First-principles data

Within hybrid DFT (HSE06), a pair made of a zirconium atom occupying a hafnium lattice site and a zirconium atom occupying a hafnium lattice site in ferroelectric orthorhombic HfO2 (charge -1, spin 1/2, about C1 symmetry, nucleus: O with 2 Hf at 2.11 to 2.12 Å and 2 Zr at 2.20 to 2.26 Å, 2.2 Å from the atom with the most spin) (remark: the electron may be partly the host's own) is found to have a Fermi contact hyperfine coupling a_iso of ¹⁷O of -5.81 MHz, a ¹⁷O dipolar hyperfine coupling T (A∥ = a_iso + 2T) of -6.11 MHz, an oxygen-17 quadrupole coupling constant (QCC) of 1.25 MHz, a η_EFG of 0.60, a Voronoi atomic spin population ρ of 0.077 electrons and an atomic s spin population ρ_s (PAW sphere) of 0.001 electrons.